DFT results

Task: estimate the r²SCAN result for Ba4MgSbO8 (#65).
Answer: number of 2p electrons per oxygen atom in filled states 5.3 and oxygen 2p band centre (filled states only, Fermi level at zero) -1.54 eV

Task: estimate the r2SCAN with HSE06 band edges result for a Ba-on-Ni antisite in 2H-BaNiO3 (#194) (remark: further charges may be stable).
Answer: trap level Et − Ev (+/2+) 1.55 eV and trap depth Ec − Et (+/2+) 1.70 eV

Q: What does r²SCAN give for the silver scandium neptunium sulfide Ag3Sc3NpS8 (#166)?
A: The formation energy per atom including spin-orbit coupling is -1.482 eV/atom.

Q: What does r²SCAN give for CuPtIrS4 (Imma)?
A: The (Vxx − Vyy)/Vzz at the Cu site is 0.57, the main component Vzz of the EFG tensor at Ir is -12.4 ×10²¹ V/m² and the (Vxx − Vyy)/Vzz at the Ir site is 0.20.

Task: estimate the r2SCAN + spin-orbit coupling result for positive charge carriers (holes) in orthorhombic SiP.
Answer: S (300 K, doping 1e+21 cm⁻³) 54 μV/K

Task: estimate the r2SCAN+rVV10 result for fcc Rh (111)/SiO2 (100) (I-42d) (remark: this method failed a lab check: work of separation).
Answer: ideal work of separation (W_sep) 1.02 J m-2

Task: estimate the r2SCAN+rVV10 result for the 197Au Mössbauer spectrum of Cs6Au2HCl3 (#12).
Answer: ΔEQ(Au) -0.03 mm/s, main component Vzz of the EFG tensor at Au -0.29 ×10²¹ V/m² and (Vxx − Vyy)/Vzz at the Au site 0.45

Q: What does r2SCAN + spin-orbit coupling give for MgMn(SeO4)2 (#119)?
A: The magnetocrystalline anisotropy constant is 0.0094 MJ/m³ and the MCA energy is 0.0083 meV per magnetic atom.

Q: What does r²SCAN give for the 193Ir Mössbauer spectrum of TlIr2F11 (Ibam)?
A: The ΔEQ(Ir) is 0.27 mm/s, the main component Vzz of the EFG tensor at Ir is 1.73 ×10²¹ V/m² and the (Vxx − Vyy)/Vzz at the Ir site is 0.43.

Q: What does r²SCAN give for SrLaIr4 intermetallic (#216)?
A: The main component Vzz of the EFG tensor at Ir is -22.7 ×10²¹ V/m², the (Vxx − Vyy)/Vzz at the Ir site is 0.00, the unsigned quadrupole coupling constant (QCC) of Ir is 447 MHz and the max. NQR freq. (Ir) is 224 MHz.

Task: estimate the r2SCAN + spin-orbit coupling result for SnSb2Te4 (R-3m) (remark: The undoped crystal's own electrons and holes change the coefficient by 10 μV/K or more up to 10¹⁸ per cm³ at 300 K, up to 10¹⁹ at 600 K and up to 10²⁰ at 900 K, and the second set's often at heavier doping and lower temperature too. Those values hang on the gap, and on giving electrons and holes the same relaxation time. r2SCAN usually makes a gap too narrow. HSE06 gives these bands a gap of 0.12 eV).
Answer: intrinsic electron or hole concentration at 300 K 4.1e+17 per cm³

Task: estimate the r²SCAN result for Nb6Cr5Al intermetallic (#71).
Answer: C66 38.9 GPa

Task: estimate the HSE06 result for the complex formed by a N substitutional on O and a F substitutional on O in α-quartz SiO2.
Answer: association energy (isolated defects minus complex) for F_O^{•} + N_O^{•} ⇌ (F_O-N_O)^{••} -0.70 eV

Task: estimate the r²SCAN result for HfTi5Pd6 (Cmmm).
Answer: Curie-Weiss temperature θCW 203 K

Task: estimate the r2SCAN + spin-orbit coupling result for FeZn2Al intermetallic (#119).
Answer: magnetocrystalline anisotropy constant -0.0012 MJ/m³ and MCA energy -0.0004 meV per magnetic atom

Q: What does r2SCAN + spin-orbit coupling give for the barium cobalt antimonide BaCoSb2 (#63)?
A: The cobalt orbital moment m_orb for the [−0.03 0.05 1] spin direction is 0.128 Bohr magnetons and the cobalt orbital moment m_orb for the [1 0.04 0] spin direction is 0.103 Bohr magnetons.

Q: What does HSE06 give for the nickel vanadium telluride Ni3VTe4 (#215)?
A: The calculated band gap is 0.5 eV.

Task: estimate the r2SCAN+rVV10 result for ZnIn2SeS3 (#1).
Answer: per-axis rms displacement of Zn atoms from equilibrium at 0 K 0.049 angstrom, per-axis rms displacement of In atoms from equilibrium at 0 K 0.042 angstrom, per-axis rms displacement of Se atoms from equilibrium at 0 K 0.044 angstrom and per-axis rms displacement of S atoms from equilibrium at 0 K 0.053 angstrom

Q: What does r2SCAN + spin-orbit coupling give for IrPtCu2 (R-3m)?
A: The magnetocrystalline anisotropy constant is -6.30 MJ/m³ and the MCA energy is -2.1 meV per magnetic atom.

Q: What does r2SCAN + spin-orbit coupling give for CoPt4 intermetallic (#87)?
A: The orbital moment of Co for c-axis magnetisation is 0.059 Bohr magnetons, the orbital moment of Pt for c-axis magnetisation is 0.082 Bohr magnetons, the Co orbital moment for magnetization along [110] is 0.043 Bohr magnetons and the Pt orbital moment for magnetization along [110] is 0.085 Bohr magnetons.

Q: What does r2SCAN+U shifted to the HSE06 gap give for the cobalt aluminum fluoride CoAlF5 (#71)?
A: The n (E ∥ a, λ = 589 nm) is 1.45, the n (E ∥ b, λ = 589 nm) is 1.43 and the real part of the refractive index for E ∥ c at 589 nm is 1.44.

Task: estimate the r2SCAN with HSE06 band edges result for interstitial Mg in β-MgMoO4 (C2/m) (in the growth that favours it most) (remark: further charges may be stable).
Answer: defect formation energy ΔHD,q (q = 0, EF = EV) 2.97 eV

Task: estimate the r²SCAN result for SrLa2Pt2 intermetallic (#127).
Answer: main component Vzz of the EFG tensor at Pt -8.64 ×10²¹ V/m² and (Vxx − Vyy)/Vzz at the Pt site 0.89

Q: What does r²SCAN give for La3RhGe (Pnma)?
A: The main component Vzz of the EFG tensor at Rh is -6.54 ×10²¹ V/m², the (Vxx − Vyy)/Vzz at the Rh site is 0.82, the main component Vzz of the EFG tensor at Ge is -3.10 ×10²¹ V/m², the (Vxx − Vyy)/Vzz at the Ge site is 0.81, the unsigned quadrupole coupling constant (QCC) of Ge is 14.7 MHz and the max. NQR freq. (Ge) is 2.32 MHz.

Q: What does r2SCAN shifted to the HSE06 gap give for CrON (C2/m)?
A: The calculated offset of the absorption onset above the band gap is 0.13 eV, the optical absorption edge at 10 μm⁻¹ (direct transitions only) is 1.81 eV, the direct contribution to the absorption coefficient at 589 nm is 17 per μm and the ideal PCE at 0.5 μm absorber thickness (direct transitions only) is 29.2 %.

Q: What does r²SCAN give for the lanthanum magnesium aluminum sulfide La3MgAlS7 (#173)?
A: The powder SHG coefficient is 0.69 pm/V, the maximum SHG coefficient d for parallel pump and harmonic polarizations is 1.36 pm/V and the Miller δ is 0.006 pm/V.

Task: estimate the r2SCAN with HSE06 band edges result for a F substitutional on O in barium titanium oxide Ba4Ti3O10 (#42) (growth environment most conducive to this defect, lattice site 8c (0, 0.2, 0.52)) (remark: further charges may be stable).
Answer: defect formation energy ΔHD,q (q = 0, EF = EV) -0.10 eV

Q: What does r²SCAN give for La4Pt2Au intermetallic (#141)?
A: The main component Vzz of the EFG tensor at Au is -16.3 ×10²¹ V/m², the (Vxx − Vyy)/Vzz at the Au site is 0.00, the unsigned quadrupole coupling constant (QCC) of Au is 216 MHz and the max. NQR freq. (Au) is 108 MHz.

Q: What does r²SCAN give for the 197Au Mössbauer spectrum of BaAuZnGe2 (I-4m2)?
A: The ΔEQ(Au) is -0.80 mm/s, the main component Vzz of the EFG tensor at Au is -7.52 ×10²¹ V/m² and the (Vxx − Vyy)/Vzz at the Au site is 0.00.

Task: estimate the r2SCAN+rVV10 result for I41md NbAs(001) on P213 RuSi(100) (remark: this method failed a lab check: work of separation).
Answer: ideal work of separation (W_sep) 3.00 J m-2

Task: estimate the DD-RSH-CAM result for a Te interstitial in thallium lutetium telluride TlLuTe2 (#166) (remark: further charges may be stable).
Answer: trap level Et − Ev (2-/0) 0.67 eV and trap depth Ec − Et (2-/0) 0.32 eV

Task: estimate the r2SCAN with HSE06 band edges result for a W substitutional on Zr in zirconium oxide ZrO2 (#29) (Δμ at the growth limit of lowest defect ΔHf) (remark: further charges may be stable).
Answer: defect formation energy ΔHD,q (q = +2, EF = EV) -5.52 eV, defect formation energy ΔHD,q (q = -1, EF = EV) 5.95 eV, defect formation energy ΔHD,q (q = -2, EF = EV) 10.74 eV, defect formation energy ΔHD,q (q = -3, EF = EV) 15.52 eV and defect formation energy ΔHD,q (q = -4, EF = EV) 20.74 eV